First-principles data

Crystal	Space group	Case	Theory	Largest lasting moment of a d shell in the paramagnet [μB]	Largest instantaneous moment of a d shell [μB]
CoPt6Sn intermetallic	P4/mmm	Pt_Co^× center, 32-atom supercell	PBEsol+DMFT	1.858	2.006